First-principles data

| crystal | system | functional | remark | binding energy to the surface (negative if bound) [eV] |
|---|---|---|---|---|
| CF adsorbed on bare Ge(100), with buckled dimers (p(2×2)) | coverage 0.78 per nm², intact | HSE06-D3//r²SCAN+rVV10 | the same calculation in r2SCAN+rVV10 missed its lab check; at best metastable, as a reacted form is lower in r2SCAN+rVV10 | -2.37 |